HSE06 run on CsFe(HPO₄)F₂ (C222₁) finished: electronic contribution to the dielectric constant = 2.60, index of refraction = 1.61, n_max − n_min = 0.046, sub-gap reflectivity R = 0.055, electronic dipole polarizability = 11.9 Å³ per formula unit
HSE06 run on zircon-type CaCrO₄ finished: electronic contribution to the dielectric constant = 3.26, index of refraction = 1.81, n_max − n_min = 0.098, sub-gap reflectivity R = 0.082, electronic dipole polarizability = 8.38 Å³ per formula unit
r2SCAN and r2SCAN+rVV10 run on SrAu₂GeSe₄ (I222) finished: electronic contribution to the dielectric constant = 7.50, ionic part of the relative permittivity = 9.29, index of refraction = 2.74, n_max − n_min = 0.442, sub-gap reflectivity R = 0.216, electronic dipole polarizability = 34.5 Å³ per formula unit
HSE06 run on Ba₂NiF₆ (I4/mmm) finished: electronic contribution to the dielectric constant = 2.48, index of refraction = 1.58, n_max − n_min = 0.013, sub-gap reflectivity R = 0.050, electronic dipole polarizability = 10.6 Å³ per formula unit
HSE06 run on Ni7(TeO3)6Cl2 (R-3) finished: electronic contribution to the dielectric constant = 3.85, index of refraction = 1.96, n_max − n_min = 0.052, sub-gap reflectivity R = 0.106, electronic dipole polarizability = 56.8 Å³ per formula unit
r2SCAN run on K2Zr3OF12 (R-3m) finished: electronic contribution to the dielectric constant = 2.49, ionic part of the relative permittivity = 7.29, index of refraction = 1.58, n_max − n_min = 0.030, sub-gap reflectivity R = 0.050, electronic dipole polarizability = 19.5 Å³ per formula unit
HSE06 run on TlAlSe₂ (I4/mcm) finished: electronic contribution to the dielectric constant = 7.48, index of refraction = 2.73, n_max − n_min = 0.117, sub-gap reflectivity R = 0.216, electronic dipole polarizability = 16.9 Å³ per formula unit
r2SCAN run on GeNb(PO4)3 (R3c) (remark: has imaginary modes) finished: electronic contribution to the dielectric constant = 3.11, index of refraction = 1.76, n_max − n_min = 0.038, sub-gap reflectivity R = 0.076, electronic dipole polarizability = 22.2 Å³ per formula unit, maximum polar-mode LO frequency ωLO = 1278 cm^-1
HSE06 run on Sn3As4 (P-43m) finished: electronic contribution to the dielectric constant = 14.4, index of refraction = 3.79, n_max − n_min = 0.000, sub-gap reflectivity R = 0.339, electronic dipole polarizability = 37.6 Å³ per formula unit
r2SCAN run on LiPb₂B₅O₁₀ (P2₁/m) finished: electronic contribution to the dielectric constant = 3.39, ionic part of the relative permittivity = 19.7, index of refraction = 1.84, n_max − n_min = 0.042, sub-gap reflectivity R = 0.088, electronic dipole polarizability = 21.6 Å³ per formula unit
r2SCAN and r2SCAN+rVV10 run on Cs2AgNbSe4 (Fddd) finished: electronic contribution to the dielectric constant = 4.39, ionic part of the relative permittivity = 2.27, index of refraction = 2.09, n_max − n_min = 0.283, sub-gap reflectivity R = 0.125, electronic dipole polarizability = 34.9 Å³ per formula unit
HSE06 run on LaP₃O₉·3H₂O (P6̄) finished: electronic contribution to the dielectric constant = 2.46, index of refraction = 1.57, n_max − n_min = 0.051, sub-gap reflectivity R = 0.049, electronic dipole polarizability = 18.8 Å³ per formula unit